Simulation summary

Q: What does r2SCAN with HSE06 band edges give for W_In in cubic Al₃InAs₄ [P4̄3m, cubic] (ordered compound, μi set to the pure elements) (remark: not checked against measurements)?
A: The formation energy (EF = Eg/2) is 3.44 eV and the lowest-formation-energy charge state at midgap is 1 e.

Task: estimate the r2SCAN+rVV10 with HSE06 band edges result for Te on S's site in Ge4Se3S [P-1] (an ordered alloy, with the pure elements as reservoirs) (remark: not checked against measurements).
Answer: formation energy (EF = Eg/2) 0.65 eV and lowest-formation-energy charge state at midgap 0.00 e

Q: What does hybrid DFT (HSE06) give for Mo_Zr in zircon-type ZrSiO₄ (chemical potentials referenced to the elemental phases) (remark: a hybrid suits this metal reservoir poorly; not checked against measurements)?
A: The formation energy (EF = Eg/2) is 6.82 eV, the lowest-formation-energy charge state at midgap is 0.00 e, the formation energy in the +2 charge state with the Fermi level at the valence band maximum is 2.30 eV, the formation energy in the +1 charge state with the Fermi level at the valence band maximum is 3.90 eV, the formation energy in the 0 charge state with the Fermi level at the valence band maximum is 6.82 eV and the formation energy in the -1 charge state with the Fermi level at the valence band maximum is 11.04 eV.

Q: What does rev-vdW-DF2 with HSE06 band edges give for C_Se in triclinic Ge₄SeS₃ [P1̄, triclinic] (ordered compound, μi set to the pure elements) (remark: not checked against measurements)?
A: The formation energy (EF = Eg/2) is 3.17 eV and the lowest-formation-energy charge state at midgap is -2 e.

Task: estimate the rev-vdW-DF2 with HSE06 band edges result for In_La in A-type La₂O₃ (chemical potentials referenced to the elemental phases) (remark: not checked against measurements).
Answer: formation energy (EF = Eg/2) 5.55 eV and lowest-formation-energy charge state at midgap 0.00 e

Task: estimate the r2SCAN with HSE06 band edges result for Sc_In in tetragonal AlInP₂ [P4̄m2, tetragonal] (chemical potentials referenced to the elemental phases) (remark: not checked against measurements).
Answer: formation energy (EF = Eg/2) -1.26 eV and lowest-formation-energy charge state at midgap 0.00 e

Q: What does hybrid DFT (HSE06) give for Nb_Mg in cubic Zn₃MgSe₄ [P4̄3m, cubic] (ordered compound, μi set to the pure elements) (remark: a hybrid suits this metal reservoir poorly; not checked against measurements)?
A: The formation energy (EF = Eg/2) is 2.33 eV, the lowest-formation-energy charge state at midgap is 1 e, the formation energy in the +3 charge state with the Fermi level at the valence band maximum is 0.22 eV, the formation energy in the +2 charge state with the Fermi level at the valence band maximum is 0.38 eV, the formation energy in the +1 charge state with the Fermi level at the valence band maximum is 1.01 eV and the formation energy in the 0 charge state with the Fermi level at the valence band maximum is 3.43 eV.

Q: What does rev-vdW-DF2 with HSE06 band edges give for Ta_Pb in B1 PbS (chemical potentials referenced to the elemental phases) (remark: not checked against measurements)?
A: The formation energy (EF = Eg/2) is -0.62 eV and the lowest-formation-energy charge state at midgap is 3 e.